{"compound": "Co5Pt intermetallic", "space_group": "R32, no. 155", "method": "r²SCAN", "mean atomic volume [Å³ per atom]": 11.6}
{"compound": "niobium vanadium oxide (Nb4VO12)", "space_group": "P1, no. 1", "method": "r2SCAN+U", "shear modulus [GPa]": 57, "elastic modulus (E) [GPa]": 142}
{"compound": "scandium iridium oxide (Sc2IrO5)", "space_group": "Cc, no. 9", "method": "r²SCAN", "remark": "the magnetic order is undecided", "maximum local magnetic moment [μ_B]": 0.21, "saturation magnetic polarisation Js [T]": 0.05, "absolute DOS spin polarization at EF [%]": 32, "FM stabilisation energy against the most favourable competing order [meV per magnetic atom]": -1}
{"compound": "lanthanum niobium sulfide (LaNbS3)", "space_group": "Pnma, no. 62", "method": "r2SCAN+rVV10", "density ρ [g/cm^3]": 5.06, "E_compound − E_competing phases [meV per atom]": 183, "cohesive energy Ec [eV per atom]": 5.86}
{"compound": "tantalum iron silicide (TaFeSi)", "space_group": "Pnma, no. 62", "method": "GGA-PBEsol", "total magnetic moment per atom [μB per atom]": 0.00}
{"compound": "nickel palladium silver telluride (Ni2Pd9AgTe2)", "space_group": "P4/mmm, no. 123", "method": "r²SCAN", "formation energy [eV per atom]": -0.13}
{"compound": "Fe3O2F5", "space_group": "P2_1/c, no. 14", "method": "r2SCAN+U", "formation energy [eV per atom]": -2.24}
{"compound": "TaCo2B4", "space_group": "Immm", "method": "r²SCAN", "formation energy [eV per atom]": -0.48}
{"compound": "barium indium rhenium oxide (BaInReO6)", "space_group": "P-6c2, no. 188", "system": "temperature: 300", "method": "PET-OMAD, anharmonic (SCPH), on a structure that the potential relaxed and DFT didn't", "lowest static phonon frequency in the supercell at room temperature (SCPH, machine-learned potential) [cm-1]": 13, "static frequency of the softest cell-doubling mode at room temperature (SCPH, machine-learned potential) [cm-1]": 13, "anharmonicity score σ^A with quantum zero-point fluctuations at room temperature from SCPH using an MLIP": 0.28, "SCPH phonon free energy at room temperature using a machine learning interatomic potential [meV per atom]": 21.9, "dynamical stabilization temperature (SCPH, machine-learned potential) [K]": 0.0, "degree of anharmonicity σ at room temperature from SCPH with a machine-learning interatomic potential, neglecting zero-point vibrations": 0.27}
{"compound": "Cu2FeGaRh2O7", "space_group": "R3m, no. 160", "method": "r2SCAN+U", "calculated direct band gap [eV]": 0.80}
{"compound": "SbAs", "space_group": "R-3m, no. 166", "method": "r²SCAN", "shear modulus [GPa]": 23, "elastic modulus (E) [GPa]": 56}
{"compound": "MgPdV2O6", "space_group": "C2/m", "method": "r2SCAN+U", "mean atomic volume [Å³ per atom]": 12.9}